Computed values

HSE06 ΔSCF on r2SCAN geometries gives S on O's site next to Ta on Hf's site in monoclinic HfO2 (space group P21/c) (charge +1, on the O site with 3 Hf at 2.04 to 2.14 Å, atom: Ta with 6 O at 1.95 to 2.25 Å and 1 S at 2.32 Å, part of the defect) (remark: such values missed their lab check, which had only other elements; the frozen core may make Ta's shifts 10 to 20% too large) a Ta 4f XPS chemical shift vs. Ta on the Hf site (q = +1) of -0.45 eV.